Calculated properties

film of rhombohedral NaTlO<sub>2</sub>(10-14) on cubic Ge(110)
functional: r²SCAN+rVV10
work of separation W<sub>sep</sub>: 1.70 J/m²
shortest distance across the interface: 1.73 Å
interface dipole potential: -0.969 eV